formula; space group; functional; remark; magnetic moment per atom [μB/atom]
Ag3VO4; R3m; r2SCAN+rVV10; -; 0.00
monoclinic Zn₂BPS₆; C2, #5; HSEsol; -; 0.00
orthorhombic IrO₂H; Pnnm, #58; optB86b-vdW; -; 0.00
tetragonal RbB₅C; I4/mmm, #139; r2SCAN; -; 0.00
tetragonal NbTi₂La₂RbO₁₀; P4mm, #99; r2SCAN; -; 0.00
monoclinic Mo₂Fe₂Tl₃O₁₃; Cm, #8; r2SCAN+U; -; 0.00
trigonal LaI₂; P-3m1, #164; r2SCAN+rVV10; -; 0.00
UPuBr6; P-6; r2SCAN+rVV10; the magnetic order is undecided; 1.00
Mn4N3; Pm-3m; r2SCAN; -; 0.02
orthorhombic CrLi₂O₃; Fddd, #70; HSE06; -; 0.00
rhombohedral Be₂ZnN₂; R-3m, #166; PBEsol; -; 0.00
Na2ZnGe; Cmcm; PBE; -; 0.00